Calculated properties

We ran transition-state theory on rev-vdW-DF2 with r²SCAN+rVV10's prefactor on a single Ru adatom on graphene under 1.5% of biaxial tension (remark: the same calculation in r2SCAN+rVV10 missed its lab check on barriers) and found that its hopping rate per path in the easiest direction at 25 °C is 51 s⁻¹, its hopping rate per path in the easiest direction at 100 °C is 9700 s⁻¹, its hopping rate per path in the easiest direction at 250 °C is 3.9e+06 s⁻¹ and its hopping rate per path in the easiest direction at 400 °C is 1.1e+08 s⁻¹.